First-principles data

We ran PBEsol on HSE06 geometries on Li(i)–La(Hf) in monoclinic HfO2 (charge +2, spin 1, about C1 symmetry, nucleus: O with 2 Hf at 2.05 to 2.10 Å, 1 O at 2.10 Å and 1 La at 2.35 Å, 3.31 Å from the atom with the most spin) and found that its isotropic hyperfine parameter a for ¹⁷O is -17.9 MHz, its electron–nuclear dipolar coupling constant T for ¹⁷O (A∥ = A_iso + 2T) is -33.0 MHz, its ¹⁷O C_Q is -6.16 MHz and its net unpaired spin inside the atomic Voronoi polyhedron is 0.408 electrons. When Zn(Al)–Zn(Al) in sapphire (Al2O3) (charge 0, spin 1, about Ci symmetry, nucleus: O with 3 Al at 1.85 to 1.93 Å and 1 Zn at 2.10 Å, 2.51 Å from the atom with the most spin, mean of 2 alike) is calculated with r²SCAN on HSE06 geometries (remark: HSE06, which gave the structure, may spread the hole too far; in a test radical the isotropic part was over 25% off the all-electron value), the isotropic hyperfine parameter a for ¹⁷O is -8.66 MHz and the electron–nuclear dipolar coupling constant T for ¹⁷O (A∥ = A_iso + 2T) is -5.56 MHz.